an O vacancy near the interface of amorphous HfO2 on monolayer WSe2, 6.3 Å into the amorphous HfO2 from interface 1, at a site bonded to 3 Hf | HSE06+D3(BJ) (remark: one site in one model; a nearby site is lower; a lower state of another sort isn't counted; includes a wider rearrangement of the stack; not converged with the cell's size; a lower structure may be missing; this method missed its lab check) | effective correlation energy U (charge +1): -0.17 eV
O vacancy in the near-interface region of amorphous Al2O3 on (001)-oriented bixbyite In2O3, 5.1 Å into the amorphous Al2O3 from interface 2, at a site bonded to 3 Al | HISS (remark: one site in one model; a nearby site is lower; a lower state of another sort isn't counted; the defect moves or rebonds away from this site; a lower structure may be missing; the same calculation in HSE06 missed its lab check) | effective correlation energy U (charge +1): -0.76 eV
N vacancy near the interface of SiO2 on Si3N4 (model 2), 4.9 Å into the amorphous Si3N4 from interface 2, at a site bonded to 3 Si | DFT-r2SCAN (remark: one site in one model; not converged with the cell's size; the same calculation in HSE06 missed its lab check) | effective correlation energy U (charge 0): -0.37 eV | effective correlation energy U (charge -1): 1.84 eV | effective correlation energy U (charge -2): -0.78 eV
an O vacancy near the interface of amorphous La2O3 on amorphous SiO2, 2.4 Å into the amorphous La2O3 from interface 1, at a site bonded to 3 La | TASK (remark: one site in one model; the same calculation in HSE06 missed its lab check) | effective correlation energy U (charge 0): 0.15 eV